Computed values

LuIn<sub>3</sub> (#221), (1 1 1) facet, 10.3 Å thick layer / LDA / WF: 4.31 eV
In<sub>2</sub>NSb (#160) / PBEsol / near-Fermi-level density of states (DOS, window half-width ≈ 0.2 eV): 0.382 states/eV per atom